According to r2SCAN meta-GGA, TiHfCu₂Ge₄ (P4mm) (lattice fixed to that of TiTaCu₂Ge₄) has a mean distance to the nearest neighbour of 2.541 Å and a mean distance from the Hf site to its 12 nearest neighbours of 2.865 Å.
At the r2SCAN meta-GGA level, Ag₂ZnSiS₂TeSe (P1) shows a hole mass (harmonic mean over directions) of 0.835 m_e, a highest zone-centre vibration of the computed cell of 490.3 cm⁻¹ and an energy of mixing from Ag2ZnSiS2Te2 and Ag2ZnSiS2Se2 in the C2 structure of 3.917 meV/atom.
At the DFT (PBEsol) level, CoRhF6 (R-3) shows a bulk modulus of 42 GPa.
According to DFT (PBEsol), Ti₄VIr₃ (I4/mmm) has a volume of 14.4 Å³ per atom.
At the r2SCAN meta-GGA level, MgLa₃Y₂ (P4/mmm) (under uniaxial strain of -0.75% in the [110] direction) (remark: doubtful: it relaxed to a cell whose proportions differ from the given one's by over 8%) shows a volume of 34.3 Å³ per atom.
At the HSE06+BSE level, PbSbO₂Br (I4mm) shows a binding energy of the lowest direct exciton of 0.319 eV, an energy of the lowest bright exciton of 2.711 eV and a refractive index at 589 nm with excitons of 2.841.
At the N12 level, SrCa₃Ag₆Ga₂ (R3m) shows a volume of 21.8 Å³ per atom.
At the DFT (PBEsol) level, TiO₂ (Pna2₁) (under uniaxial strain of +1% in the [010] direction) shows an energy relative to the unstrained cell of 0.263 meV/atom and a uniaxial stress, positive in tension of 0.358 GPa.
According to r2SCAN meta-GGA, Rb₂LiBi (Cmcm) (under biaxial strain of -1% in the (001) plane) has a volume of 41.0 Å³ per atom.
At the WC level, Lu2AuZn (Pm) shows a density of states within about 0.2 eV of the Fermi level of 0.658 states/eV per atom and a mean Fermi velocity of 3.342 10⁵ m/s.
According to DFT (PBEsol), ScRh₂Ag (P4/mmm) (remark: without LO-TO splitting) has a highest zone-center phonon of 236 cm⁻¹.
According to DFT (PBEsol), MgCd₂HgS₄ (Pm) (+2.4% uniaxial deformation along [001], cell otherwise fixed) has a lowest optical phonon at the zone centre (negative if imaginary) of 31.16 cm⁻¹.
According to r2SCAN+D3(BJ), ordered Hf₀.₅Zr₀.₅Cl₂ (Pm) has a volume of 21.1 Å³ per atom.
At the DFT (PBEsol) level, K3HfZr2Te6 (Cm) (remark: doubtful: it relaxed to a cell whose proportions differ from the given one's by over 8%) shows a longitudinal speed of sound in a polycrystal of 3.393 km/s, a transverse speed of sound in a polycrystal of 1.913 km/s and an elastic Debye temperature of 203.7 K.
At the HSE06 hybrid DFT level, TiWIr6 (P4/mmm) shows a density of states within about 0.2 eV of the Fermi level of 0.211 states/eV per atom.
According to N12-SX, ordered Mg₀.₅Cd₀.₅S (I4₁/amd) has a computed band gap of 1.71 eV.